compound; case; theory; result
antipolar HfO2, orthorhombic, SG 61 (Pbca); ε_xx = ε_yy = -1% referred to the polar phase's (011) plane, this phase's own lowest-energy orientation; r2SCAN+rVV10; "mean Bader charge on Hf atoms 2.73 e; mean Bader charge on O atoms -1.36 e"
Hf0.5Zr0.5O2 (Pca2₁); in-plane lattice fixed to the polar phase's (001) plane at +3% biaxial strain, most stable orientation of this phase, one Hf16Zr16O64 special quasirandom structure; r2SCAN+rVV10; "mean Bader charge on Hf atoms 2.73 e; mean Bader charge on Zr atoms 2.69 e; mean Bader charge on O atoms -1.36 e"